DFT results

compound & space group & experimental value & method & computed energy gap [eV] \\
\hline
Cd2 Ru1 Sc2 & No. 139 & - & PBEsol+DMFT & 0.00 \\
Mo1 Rh2 & No. 194 & band gap = 0 eV (ε, hexagonal, a metal, no gap) & HSE & 0.00 \\
sodium zirconate (Na$_{2}$ZrO$_{3}$) & No. 15 & - & HSE & 5.35 \\
Ag1 In1 Se1 Te1 & No. 24 & - & HSE & 0.97 \\